Simulation summary

## layered hexagonal (held flat) AlN with Be on 12.5% of the cation sites and Ge on 12.5% of the cation sites, stress-free, one quasi-random Al36Be6Ge6N48 cell
PBEsol results
remark: not checked against measurements
relative energy with respect to the wurtzite phase: 257.7 meV per formula unit